Simulation summary

Compound	Space group	Case	experimental value	Theory	Remark	Result
antiferrodistortive TiSrO3	-	rhodium atom occupying a titanium lattice site, 1 of 8 replaced	-	DFT (r2SCAN)	-	largest spin moment on one atom 0.608 μB
GdSr2O4	Pbam	(100)-oriented surface, 12.2 Å thick	-	HISS	-	largest spin moment on one atom 6.836 μB
Y5LaP6	C2/m	-	-	DFT (PBEsol)	-	density of states within about 0.4 eV of the Fermi level 0.140 states/eV per atom
Sn2CaK2S4	C2/m	-	-	optPBE-vdW	-	mean electron effective mass 0.47 m_e
Zn7Al	Fm-3m	neutral Al vacancy, 32-atom cell, Al-rich	-	DFT (r2SCAN)	doubtful	formation energy 0.46 eV
V2Mg3O8	Cmce	-	optical gap 3.85 eV (fundamental absorption boundary, optical absorption)	DD-RSH-CAM	-	calculated widest gap near the Fermi level 6.970 eV; calculated gap between filled and empty levels 6.970 eV
Mo2BaF8	Immm	(010)-oriented surface, 4.2 Å thick	-	HSEsol	not the ground state	electron affinity 2.89 eV
Fe3Ge	Pm-3m	-	saturation moment per atom 1.65 μB (cubic L1_2 (ε1), 0 K)	DFT (r2SCAN)	-	net magnetic moment 1.95 μB/atom
MoNb5C3N3	P3m1	neutral carbon antisite on the nitrogen site (site 1 of 3), 48-atom cell, chemical potentials of the pure elements	-	GAM	doubtful: it includes the strain energy of another functional's geometry	formation energy 1.32 eV
OsLaRa2O6	Fm-3m	(110)-oriented surface, 9.1 Å thick	-	hybrid DFT (HSE06)	not the ground state	net magnetic moment 0.30 μB/atom
Hf2Co4Ga3	C2/m	-	-	DFT (r2SCAN)	-	net magnetic moment 0.37 μB/atom
Fe2Co19Pd9	P31m	close pair	-	BEEF-vdW	doubtful: it includes the strain energy of another functional's geometry	interaction energy of the pair (negative for attraction) 0.081 eV
Y2AsSb	P63/mmc	(11-20)-oriented surface, 10.4 Å thick	-	hybrid DFT (HSE06)	doubtful: it includes the strain energy of another functional's geometry	surface energy 1.17 J/m2
InNi2Lu2	-	film with its surfaces parallel to the (100) planes, thickness ≈ 7 Å, Sc substituted for the outermost Lu	-	hybrid DFT (HSE06)	-	density of states within about 0.2 eV of the Fermi level 0.389 states/eV per atom
PtSe2Br2	C2/m	two-dimensional crystal, 2 monolayers	-	rVV10	-	cleavage energy 0.39 J/m2
Al7Ag2Y3	C2/m	zinc atom occupying an aluminum lattice site (6-fold site), 1 of 21 replaced	-	hybrid DFT (HSE06)	-	substitution energy 0.30 eV
Sc2Ni2BiSb	R3m	-	-	PET-OMat-S (machine-learned potential)	-	shear modulus (Hill average) 61.76 GPa; Young's modulus (Hill average) 152.7 GPa; elastic constant C11 177.7 GPa; elastic constant C12 54.19 GPa; elastic constant C13 56.44 GPa; elastic constant C33 177.3 GPa
ZnY3	Cmmm	-	-	DFT (r2SCAN)	-	density of states within about 0.4 eV of the Fermi level 1.211 states/eV per atom; shear modulus (Hill average) 26.56 GPa; Young's modulus (Hill average) 66.70 GPa; Poisson's ratio (Hill average) 0.256; longitudinal speed of sound in a polycrystal 4.071 km/s; transverse speed of sound in a polycrystal 2.333 km/s
BaSrAgB2S6	Cm	-	-	DFT (PBEsol)	-	formation energy -1.01 eV/atom
Bi2AgS3F	P21/m	(010)-oriented surface, 7.9 Å thick	-	DFT (r2SCAN)	-	mean distance to the nearest neighbour 2.437 Å; distance between the film's outermost nuclei 7.098 Å; shortest distance between two atoms 2.200 Å
Sn3K2Te5	C2/m	-	-	SevenNet-l3i5+D3(BJ) (machine-learned potential)	-	volume 35.0 Å³/atom
AlRuBa2O6	R-3m	neutral aluminum-site vacancy (site 2 of 2), simulation box of 40 atoms	-	r2SCAN+D3(BJ)	not the ground state	calculated widest gap near the Fermi level 0.252 eV; calculated gap between filled and empty levels 0.000 eV
Pd5S	P-1	-	-	DFT (r2SCAN)	-	volume 14.9 Å³/atom
Al2W3Ti3C4	P3m1	-	-	DFT (r2SCAN)	-	lattice constant a 3.025 Å; lattice constant c 18.71 Å